DFT results

Compound, Symmetry, Method, Remark, Calculated band-gap energy [eV], expt.
Co2BeAl, "Fm-3m, No. 225", DFT-r2SCAN, -, 0.00, -
Nd8TaO4(AsO4)7, "P1, No. 1", DFT-HSE06, 4f levels left out, 6.12, -
TlAgCd2S4, "Pmn21, No. 31", DFT-HSE06, -, 1.26, -
LiNbSeS, "Pnma, No. 62", DFT-HSE06, -, 1.07, -
HgBe2Te3, "Pmn21, No. 31", r2SCAN+rVV10, -, 1.12, -
Cu2CdSiTeSe3, "Cm, No. 8", DFT-HSE06, -, 1.38, -
W3Ga2Si4, "I4/mmm, No. 139", DFT-HSE06, -, 0.00, -
Ca15Zn4BeO20, "P1, No. 1", r2SCANh, -, 4.50, -
LiSrCaMg2AlN4, "P21/m, No. 11", DFT-HSE06, -, 3.46, -
RbNa2Th6Mg8P8N6H, P3m1, DFT-HSE06, -, 0.37, -
bismuth cuprate, "P42/mbc, No. 135", DFT-HSE06, -, 3.29, Bi2CuO4 (phase not stated): band gap 1.5 eV (photocathode material)
thallous arsenate, "P63, No. 173", DFT-HSE06, -, 3.55, -